Computed values

gas-phase dissociation Ta(NtBu)Cl3 → Ta(NtBu)Cl2 + Cl
functional: B2GP-PLYP-D3(BJ)//ωB97X-D3(BJ)
remark: not checked against measurements
bond dissociation energy at 0 K: 5.01 eV